DFT results

Task: estimate the PBE0 result for C₃H₂₀N₄S₁₀ (Fmm2).
Answer: calculated E_g 3.2 eV

Task: estimate the DFT-r2SCAN result for InTi₄O₃ (P6₃/mmc).
Answer: calculated E_g 0.0 eV

Task: estimate the PBEsol+DMFT result for CuRuO₃ (R3̄).
Answer: calculated E_g 0.0 eV

Q: What does PBEsol+D3(BJ) give for C₁₄H₁₂N₂O₄ (P1̄) (at 6 GPa)?
A: The calculated E_g is 1.9 eV.

Q: What does SCAN0 give for C16H12N8Se2 (P-1) (at 3 GPa)?
A: The calculated E_g is 3.6 eV.

Task: estimate the HSE06@PBE result for an ultrathin sheet of Sb₄S₃Se₃ (+2% biaxial strain in its plane).
Answer: calculated E_g 1.5 eV

In experiments on CuSbS2 (Pnma) at ambient pressure, the band gap is 1.5 eV.
Task: estimate the DFT-r2SCAN result for copper antimony disulfide (CuSbS₂) (Pnma) (at 3 GPa).
Answer: calculated E_g 1.0 eV

Task: estimate the HSE06+D3(BJ) result for Al₃Ga₅Te₃Se₅ (P3m1) (+3.6% shear strain between [11-20] and [1-100]).
Answer: calculated E_g 1.0 eV